Simulation summary

Within ωB97M-V//ωB97X-D3(BJ), gaseous OEt⁻ (anion of: ethoxyl radical) is found to have a multiplicity of the electronic ground state of 1. gaseous RuCl2Br⁻ (anion of: bromodichlororuthenium) was studied in ωB97M-V//ωB97X-D3(BJ), where its multiplicity of the electronic ground state equals 5. Within ωB97M-V//ωB97X-D3(BJ), gaseous Ir(C5Me5)(CO) (name: carbonyl(pentamethylcyclopentadienyl)iridium) (remark: a ground state's spin is unsure) is found to have a multiplicity of the electronic ground state of 3. gaseous SeI3⁺ (cation of: selenium triiodide) was studied in ωB97M-V//ωB97X-D3(BJ), where its multiplicity of the electronic ground state equals 1. gaseous GaMe(SMe)⁻ (anion of: (methanethiolato)(methyl)gallium) was studied in ωB97M-V//ωB97X-D3(BJ), where its multiplicity of the electronic ground state equals 1. gaseous Rh(CO)⁻ (anion of: carbonylrhodium) was studied in ωB97M-V//ωB97X-D3(BJ), where its multiplicity of the electronic ground state equals 1. gaseous ZrMeF2⁺ (cation of: difluoro(methyl)zirconium) was studied in ωB97M-V//ωB97X-D3(BJ), where its multiplicity of the electronic ground state equals 1. gaseous CMe⁻ (anion of: methylcarbon) was studied in ωB97M-V//ωB97X-D3(BJ), where its multiplicity of the electronic ground state equals 3. gaseous WCl3⁺ (cation of: tungsten trichloride) was studied in ωB97M-V//ωB97X-D3(BJ) (remark: a ground state's spin is unsure), where its multiplicity of the electronic ground state equals 3. gaseous As(NMe2)2⁺ (cation of: bis(dimethylamido)arsenic) was studied in ωB97M-V//ωB97X-D3(BJ), where its multiplicity of the electronic ground state equals 1. gaseous ReOF2⁻ (anion of: difluorooxorhenium) was studied in ωB97M-V//ωB97X-D3(BJ) (remark: a ground state's spin is unsure), where its multiplicity of the electronic ground state equals 3. gaseous MoOBr3⁻ (anion of: tribromooxomolybdenum) was studied in ωB97M-V//ωB97X-D3(BJ), where its multiplicity of the electronic ground state equals 3. gaseous As(OH) was studied in ωB97M-V//PBE0-D3(BJ), where its ground-state spin multiplicity (2S+1) equals 3. gaseous FeCp(CO)2⁺ (cation of: dicarbonyl(cyclopentadienyl)iron) was studied in ωB97M-V//ωB97X-D3(BJ), where its multiplicity of the electronic ground state equals 3. Within ωB97M-V//ωB97X-D3(BJ), gaseous NiCl2(NH3)⁻ (anion of: amminedichloronickel) is found to have a multiplicity of the electronic ground state of 2. gaseous WO2I⁺ (cation of: iododioxotungsten) was studied in ωB97M-V//ωB97X-D3(BJ), where its multiplicity of the electronic ground state equals 1. gaseous IrCp was studied in ωB97M-V//ωB97X-D3(BJ), where its ground-state spin multiplicity (2S+1) equals 3. gaseous CH2OH⁻ (anion of: hydroxymethyl radical) was studied in ωB97M-V//ωB97X-D3(BJ) (remark: the ion is at best metastable), where its multiplicity of the electronic ground state equals 1. Within ωB97M-V//ωB97X-D3(BJ), gaseous Ni(tmeda)ClI (tmeda: tetramethylethylenediamine) is found to have a ground-state spin multiplicity (2S+1) of 3. Within ωB97M-V//PBE0-D3(BJ), gaseous [WI5]2 (remark: a ground state's spin is unsure) is found to have a ground-state spin multiplicity (2S+1) of 3. Within ωB97M-V//ωB97X-D3(BJ), gaseous Si(vinyl)2 (name: divinylsilicon) is found to have a multiplicity of the electronic ground state of 1. gaseous CoCp(PH3) (name: (cyclopentadienyl)(phosphine)cobalt) was studied in ωB97M-V//ωB97X-D3(BJ), where its multiplicity of the electronic ground state equals 3. gaseous HfCp⁺ (cation of: (cyclopentadienyl)hafnium) was studied in ωB97M-V//ωB97X-D3(BJ) (remark: a ground state's spin is unsure; spin-contaminated), where its multiplicity of the electronic ground state equals 1. gaseous RhH(PF3) (name: hydrido(trifluorophosphine)rhodium) was studied in ωB97M-V//ωB97X-D3(BJ), where its multiplicity of the electronic ground state equals 1. gaseous NiClBr⁺ (cation of: bromochloronickel) was studied in ωB97M-V//ωB97X-D3(BJ) (remark: a ground state's spin is unsure), where its multiplicity of the electronic ground state equals 4. gaseous RhCl⁻ (anion of: rhodium monochloride) was studied in ωB97M-V//ωB97X-D3(BJ) (remark: spin-contaminated), where its multiplicity of the electronic ground state equals 2. gaseous Ca(allyl)⁻ (anion of: (allyl)calcium) was studied in ωB97M-V//ωB97X-D3(BJ), where its multiplicity of the electronic ground state equals 1. Within ωB97M-V//ωB97X-D3(BJ), gaseous MoH2F (name: fluorodihydridomolybdenum) is found to have a multiplicity of the electronic ground state of 4. Within ωB97M-V//ωB97X-D3(BJ), gaseous HfOCl⁻ (anion of: chlorooxohafnium) is found to have a multiplicity of the electronic ground state of 1. Within ωB97M-V//ωB97X-D3(BJ), gaseous SnF2(OH)⁺ (cation of: difluoro(hydroxo)tin) is found to have a multiplicity of the electronic ground state of 1. gaseous SnH(OMe)2⁺ (cation of: hydridodimethoxotin) was studied in ωB97M-V//ωB97X-D3(BJ), where its multiplicity of the electronic ground state equals 1. gaseous Fe(CO)3 (name: tricarbonyliron) was studied in ωB97M-V//ωB97X-D3(BJ), where its multiplicity of the electronic ground state equals 3.